Calculated properties

CoMoB (Pnma, no. 62) (DFT-r2SCAN optimised structure, b<sub>0</sub> < a<sub>0</sub> < c<sub>0</sub>) was studied in HSE06 hybrid DFT, where its Sharvin conductance per unit area through the (001) plane equals 0.193 ×10¹⁵ S/m², its Sharvin conductance per unit area through the (100) plane equals 0.204 ×10¹⁵ S/m², its Sharvin conductance per unit area through the (010) plane equals 0.256 ×10¹⁵ S/m², its Sharvin conductance per unit area through the (110) plane equals 0.245 ×10¹⁵ S/m², its Sharvin conductance per unit area through the (101) plane equals 0.200 ×10¹⁵ S/m² and its Sharvin conductance per unit area through the (011) plane equals 0.254 ×10¹⁵ S/m².